DFT results

- oxygen vacancy near the a-La2O3/a-SiO2 interface, 0.3 Å deep in a-SiO2 from interface 1, bonded to 2 La and 1 Si, for EF at the valence band edge of a-La2O3 and O2 molecules as the reservoir: HSE06 (remark: one site in one model; not checked against measurements) defect formation energy in charge state +1 3.56 eV, defect formation energy in charge state 0 5.73 eV
- hydroxylated α-Al2O3(1-102) slab bearing 4.1 terminal and 4.1 bridged OH per square nanometer of surface, band of the O-H stretch of hydrogen-bonded OH bonded to three Al (the 3rd highest in wavenumber of 3 such; one mode per cell) at the reacting site after the step O-H* + SiMe3(NMe2) → O-SiMe3* + HNMe2, supercell cross-section 1.2 nm²: rev-vdW-DF2 (remark: such values missed their lab check in r2SCAN+rVV10; the product may have lower forms) harmonic frequency 2643 cm^-1
- HZO (Pc), lanthanum-hydrogen pair (La_{Hf}–H_{i}), polar orthorhombic phase, Hf and Zr in alternate (001) planes, charge -1, spin 1/2, about C1 symmetry, nucleus: Hf with 7 O at 2.07 to 2.20 Å, 3.39 Å from the atom with the most spin: HSE06 (remark: this charge is never the stable one) N↑ − N↓ in the atom's Voronoi cell 0.043 electrons, p-orbital spin population in the atom's PAW sphere 0.001 electrons, Nd↑ − Nd↓ in the atom's PAW sphere 0.037 electrons
- wurtzite-type Ga0.67Sc0.33N(0001) capacitor with Ir-terminated IrAl(001) electrodes at zero bias, 8-cation-plane alloy film, zigzag-chain minority-cation order, CsCl-type IrAl strained to match, abrupt contacts, single-domain state: PBEsol with a finer k-mesh on r2SCAN+rVV10 geometries (remark: the same calculation in r2SCAN+rVV10 missed its lab check; includes any change in the interface's bonding) electron barrier with polarization pointing away from the electrode minus that with it pointing toward the electrode 0.15 eV